DFT results

* SnS (Pnma): DFT (PBEsol) calculated E$_g$ 0.60 eV [measured: band gap 1.1 eV]
* Ga4SbAs3 (P-43m): PBEsol+D3(BJ) estimated Vickers hardness (empirical correlation) 6.093 GPa, v$_L$ (polycrystal) 4.723 km s⁻¹, polycrystalline transverse sound velocity 2.695 km s⁻¹, Debye temperature from elastic constants 311.9 K